Computed values

Calculations on Sr3In4Al2 (Cm) with r2SCAN meta-GGA yield a volume of 28.2 A^3/atom.
With HSE06 hybrid DFT, we obtain for Ga₄CdAs₄S (R3m, rhombohedral) a lattice contribution to the a-axis thermal conductivity at 300 K (HSE06 + BTE) of 20.33 W/mK, a κ_L along b at 300 K (BTE, HSE06) of 20.33 W/mK, a lattice thermal conductivity along the c axis at 300 K (BTE, HSE06) of 10.29 W/mK, a HSE06 BTE mean free path Λ_50 at 50% thermal conductivity accumulation at 300 K of 107.5 nm, an isotropic average of κ_l at 300 K in the absence of isotopic disorder (HSE06 Boltzmann transport calculation) of 17.38 W/mK and a 4-phonon scattering normalised by total scattering for heat-transporting modes at 300 K (phonon Boltzmann equation, HSE06 hybrid DFT) of 12.1 %.
Calculations on In3GaN4 (Cm) with r2SCAN meta-GGA yield a mass density of 6.74 g/cm^3, a decomposition energy (negative if stable) of 47 meV/atom and a cohesive energy of 3.84 eV per atom.
Calculations on MnNiCuO₄ (Imma, orthorhombic) with r2SCANh yield a maximum on-site magnetic moment of 2.61 Bohr magnetons and a magnetisation μ_0M of 0.66 T.